First-principles data

- bare Mo(110), band of the antisymmetric deformation of CH3 bonded to Mo and Si (mixed with the umbrella of CH3 bonded to N; the higher in wavenumber of 2 such; 2 modes per cell) at the reacting site after the step SiMe3(NMe2) → SiMe3* + NMe2*, 1.1 nm² cell: rev-vdW-DF2 (remark: such values missed their lab check in r2SCAN+rVV10; the product may have lower forms) intensity-weighted harmonic frequency ΣI_iω_i/ΣI_i 1414 cm-1
- HfO2 (Pca21), Ti on Hf's site next to interstitial H, charge -3, C1 symmetry, local vibrational mode: the highest of 3: PBEsol at r2SCAN's lattice harmonic frequency 1511 cm-1
- C (Fd-3m, cubic), carbon–germanium complex (C_i–Ge_C), charge -2, Cs symmetry, local vibrational mode: the 2nd highest of 5 found about its light atoms: PBEsol at r2SCAN's lattice (remark: the defect has a further local mode, which wasn't calculated) harmonic frequency 1627 cm-1
- hydroxylated α-cristobalite SiO2(101) (single silanols, 4.9 OH/nm²), band of the umbrella of CH3 bonded to C (mixed with the wag of CH2 bonded to C and O; 2 modes per cell) at the reacting site after the step O-H* + SiMe3(OEt) → O-SiMe2(OEt)* + CH4, A_cell = 1.6 nm²: GGA-PBEsol (remark: such values missed their lab check in r2SCAN+rVV10; the product may have lower forms) intensity-weighted harmonic frequency ΣI_iω_i/ΣI_i 1347 cm-1
- (0001)-oriented β-Si3N4 with 6.0 NH2 and 6.0 NH surface species per nm², band of the N-H stretch of hydrogen-bonded NH2 bonded to Hf and Si (one mode per cell) at the reacting site before the step N-HfCl3* + NH3 → N-HfCl2(NH2)* + HCl (earlier: HfCl4 binds at N-H and loses Cl as HCl), A_cell = 1.5 nm²: GGA-PBEsol (remark: such values missed their lab check in r2SCAN+rVV10) harmonic vibrational frequency 3163 cm-1
- Si(110) covered with hydrogen except at the reacting site, band of the antisymmetric C-H stretch of CH3 bonded to Si (2 modes per cell) at the reacting site after the step SiH3CH3(g) → SiH3* + CH3* (at two bonded surface atoms (bare Si and bare Si)), A_cell = 1.3 nm²: rev-vdW-DF2 (remark: the product may have lower forms) intensity-weighted harmonic frequency ΣI_iω_i/ΣI_i 3024 cm-1
- amorphous InGaZnO4 slab bearing 6.9 OH per square nanometer of surface, band of the O-H stretch of OH bonded to Ga (one mode per cell) at the reacting site before the step O-H* + O-SiMe2(NMe2)* → (O)2SiMe2* + HNMe2 (earlier: SiMe2(NMe2)2 binds at O-H and loses NMe2 as HNMe2), A_cell = 1.2 nm²: GGA-PBEsol (remark: such values missed their lab check in r2SCAN+rVV10; one small patch, and a learned potential made the glass) harmonic vibrational frequency 3686 cm-1
- wurtzite GaN (P6_3mc, hexagonal), phosphorus–manganese complex (P_N–Mn_Ga), charge +2, C3v symmetry, local vibrational mode: the highest of 2, mainly a stretch of Mn-P, in a phonon gap: PBEsol at r2SCAN's lattice (remark: its lab check passed, but had no case like this) harmonic frequency 456 cm-1